Computed values

| formula | system | functional | remark | shortest distance from the molecule's O to the surface's Mo [Å] | shortest distance from the molecule's Mo to the surface's Mo [Å] | height of the precursor's Mo above the undisturbed layer's top heavy atom [Å] | net Bader charge of the adsorbed molecule [e] |
|---|---|---|---|---|---|---|---|
| (110)-oriented Mo with a (2×1) superstructure of O in threefold hollows (one O per two surface Mo atoms) | MoO2Cl2 adsorbed on a full inhibitor layer of (dimethylamino)trimethylsilane (bound by SiMe3(NMe2) → SiC3H9* + C2H6N*; 1.1 per nm²), 1.82 nm² periodic slab model | r2SCAN+rVV10 | the inhibitors move aside, over an unknown barrier | 2.05 | 2.60 | -1.4 | -1.10 |